compound; system; functional; remark; diffusion activation energy along [1̄01], including any defect formation [eV]; diffusion activation energy along [12̄1], including any defect formation [eV]
Rh self-diffusion along the coincidence interface of Rh(111) with N-terminated wurtzite AlN(000-1); near-coincidence 4:3 cell, rotated through 30°, AlN layer under -0.1% and -0.1% in-plane strain; r²SCAN; "this method missed its lab check; an idealized interface"; 2.07; 2.07